DFT results

With r2SCAN+rVV10, we obtain for the band of the antisymmetric C-H stretch of CH3 bonded to N (the higher in wavenumber of 2 such; one mode per cell) at the reacting site after the step SiMe3(NMe2) → SiMe3* + NMe2* on bare α-quartz SiO2(0001) reconstructed with surface Si-O-Si bridges (1.4 nm² cell) (remark: not checked against measurements; the product may have lower forms) an IR band intensity per simulation cell (electric field along the surface normal) of 0.8 km/mol.
Calculations on the band of the O-H stretch of OH bonded to two Zn (one mode per cell) at the reacting site after the step O-H* + O-AlMe2* → (O)2AlMe* + CH4 (earlier: AlMe3 monomer binds at O-H and loses Me as CH4) on amorphous InGaZnO4 with 6.9 OH per nm² (1.2 nm² cell) with rev-vdW-DF2 (remark: not checked against measurements; one small patch, and a learned potential made the glass; the product may have lower forms) yield an IR band intensity per simulation cell (electric field along the surface normal) of 24 km/mol.
With GGA-PBEsol, we obtain for the band of the Si-H stretch of SiH bonded to three Si (one mode per cell) at the reacting site after the step N-H* + Hf(NEtMe)4 → N-Hf(NEtMe)3* + HNEtMe on Si(100)-2×1 saturated with one NH2 and one H per dimer (NH2 groups aligned on one side of the row) (1.2 nm² cell) (remark: not checked against measurements; the product may have lower forms; rough, from few k-points) an IR intensity per cell summed over both in-plane directions of 26 km/mol.
With rev-vdW-DF2, we obtain for the band of the Si-O stretch of O bonded to three Hf and Si (mixed with the Hf-O stretch of O bonded to Hf and Si; one mode per cell) at the reacting site after the step O-H* + Si(nPr)Cl3 → O-Si(nPr)Cl2* + HCl on HfO2(-111) (monoclinic, hydroxylated, terminal OH 2.3/nm², bridging OH 2.3/nm²) (1.3 nm² cell) (remark: not checked against measurements; the product may have lower forms) an IR band intensity per simulation cell (electric field along the surface normal) of 61 km/mol.
Calculations on the band of the twist of CH2 bonded to C and Si (mixed with the rock of CH3 bonded to C; one mode per cell) at the reacting site after the step O-H* + Si(nPr)Cl3 → O-Si(nPr)Cl2* + HCl on hydroxylated α-Al2O3(0001), with 15.3 bridging OH per nm² (1.4 nm² cell) with GGA-PBEsol (remark: not checked against measurements; the product may have lower forms) yield an IR band intensity per simulation cell (electric field along the surface normal) of 32 km/mol.
Calculations on the band of the symmetric C-H stretch of CH3 bonded to O (2 modes per cell) at the reacting site after the step N-H* + SiPh(OMe)3 → N-SiPh(OMe)2* + MeOH on (0001) face of beta-Si3N4 carrying 6.0 NH2 sites and 6.0 NH sites per nm² (1.5 nm² cell) with r2SCAN+rVV10 (remark: not checked against measurements; the product may have lower forms) yield an IR band intensity per simulation cell (electric field along the surface normal) of 34 km/mol.
With r2SCAN+rVV10, we obtain for the band of the antisymmetric deformation of CH3 bonded to In (4 modes per cell) at the reacting site after the step InMe3 → InMe2* + Me* on adsorbate-free Ru(0001) (1.0 nm² cell) (remark: not checked against measurements; the product may have lower forms) an IR band intensity per simulation cell (electric field along the surface normal) of 0.0 km/mol.
Calculations on the band of the umbrella of CH3 bonded to Pt (2 modes per cell) at the reacting site after the step Pt(MeCp)Me3 → Pt(MeCp)Me2* + Me* on adsorbate-free Ir(111) (1.0 nm² cell) with rev-vdW-DF2 (remark: not checked against measurements; other bonds also changed, which the equation doesn't show; the product may have lower forms) yield an IR band intensity per simulation cell (electric field along the surface normal) of 6.9 km/mol.
Calculations on the band of the bend of OH bonded to three Zn (mixed with the bend of OH bonded to Mo and Zn; Mo-O stretch of OH bonded to Mo and Zn; the lower in wavenumber of 2 such; one mode per cell) at the reacting site after the step O-H* + MoO2Cl2 → O-MoO2Cl* + HCl on hydroxylated wurtzite ZnO(0001), with 5.6 bridging OH per nm² (1.1 nm² cell) with GGA-PBEsol (remark: not checked against measurements; the slab has an unscreened polarization field; the product may have lower forms; rough, from few k-points) yield an IR intensity per cell summed over both in-plane directions of 30 km/mol.
With r2SCAN+rVV10, we obtain for the band of the symmetric stretch of H bonded to Mo and Si (mixed with the antisymmetric stretch of H bonded to Mo and Si; one mode per cell) at the reacting site before the step SiH2* → SiH* + H* (earlier: SiH4 dissociates at its bond to H, then the fragment gives H to the face) on bare Mo(110) (1.1 nm² cell) (remark: not checked against measurements) an IR band intensity per simulation cell (electric field along the surface normal) of 8.9 km/mol.
Calculations on the band of the bend of OH bonded to Hf and two Zr (the higher in wavenumber of 2 such; one mode per cell) at the reacting site before the step O-H* + O-HfCl3* → (O)2HfCl2* + HCl (earlier: HfCl4 binds at O-H and loses Cl as HCl) on OH-terminated monoclinic ZrO2(-111) (4.5 bridging OH nm⁻²) (1.3 nm² cell) with GGA-PBEsol (remark: not checked against measurements) yield an IR band intensity per simulation cell (electric field along the surface normal) of 37 km/mol.
With r2SCAN+rVV10, we obtain for the band of the rock of NH2 bonded to Ga (2 modes per cell) at the reacting site before the step N-H* + SiMe3(NMe2) → N-SiMe3* + HNMe2 on GaN(10-10) slab with a single H adsorbed on every top-layer N and a single NH2 on every top-layer Ga (1.0 nm² cell) (remark: not checked against measurements) an IR band intensity per simulation cell (electric field along the surface normal) of 0.7 km/mol.
With r2SCAN+rVV10, we obtain for the band of the rock of SiH2 bonded to two Ge (2 modes per cell) at the reacting site before the step H* + H* → H2(g) (with both atoms from the first of two neighbouring top atoms that aren't dimerised (SiH-H and SiH-H); each site atom also has an outer H) on H-covered Ge(001)-2×1, with its top layer of Si (2.6 nm² cell) (remark: not checked against measurements) an IR band intensity per simulation cell (electric field along the surface normal) of 0.0 km/mol.
Calculations on the band of the antisymmetric C-H stretch of CH3 bonded to C (one mode per cell) at the reacting site before the step Et* + H* → C2H6 (earlier: C2H6 dissociates at a bond to H) on bare Rh(111) (1.0 nm² cell) with r2SCAN+rVV10 (remark: not checked against measurements) yield an IR band intensity per simulation cell (electric field along the surface normal) of 0.2 km/mol.